Computed values

When a sheet of WSSe (-0.75% biaxial strain in its plane) is calculated with HSE (remark: doubtful), the CBM depth below vacuum is 3.75 eV. When a two-dimensional crystal of GaAsP₂ (εxx = +1.5%, other strain components zero, x ∥ shortest lattice vector) is calculated with r²SCAN (remark: doubtful), the CBM depth below vacuum is 5.44 eV. We ran HSE on a two-dimensional crystal of As₂Sb₂SeTe₅ (remark: doubtful) and found that its CBM depth below vacuum is 4.28 eV. We ran GGA-PBE on a two-dimensional crystal of Mg₂SiSe₆S (-1.5% in-plane biaxial strain) (remark: doubtful: the cells may differ in a second way, such as a distortion that only some of them made, so their differences needn't come from the stated change) and found that its CBM depth below vacuum is 5.06 eV. When a two-dimensional crystal of BAs is calculated with revPBE+D3(BJ), the CBM depth below vacuum is 4.10 eV. We ran GGA-PBEsol on a two-dimensional crystal of HfZrSnSe₆ (+3% in-plane biaxial strain) and found that its CBM depth below vacuum is 5.45 eV. When a two-dimensional crystal of BiSbS₃ (+1.5% in-plane biaxial strain) is calculated with SCAN (remark: doubtful), the CBM depth below vacuum is 5.45 eV. We ran GGA-PBEsol on a two-dimensional crystal of In₂GaAlSe₆ (+1.5% in-plane biaxial strain) and found that its CBM depth below vacuum is 4.41 eV. We ran WC on a two-dimensional crystal of CrPCl (uniaxially strained in-plane by +3%, normal to a shortest lattice vector) (remark: doubtful) and found that its CBM depth below vacuum is 5.39 eV. We ran DFT-LDA on a two-dimensional crystal of SnGeSeTe (uniaxially strained by +0.8% along a shortest lattice vector) (remark: doubtful) and found that its CBM depth below vacuum is 3.63 eV. We ran GGA-PBEsol on a two-dimensional crystal of SnO (uniaxially strained by -3% along a shortest lattice vector) and found that its CBM depth below vacuum is 2.56 eV. When a two-dimensional crystal of Sc₂Te₃ (uniaxially strained by +2% along a shortest lattice vector) is calculated with GGA-PBE, the CBM depth below vacuum is 4.72 eV.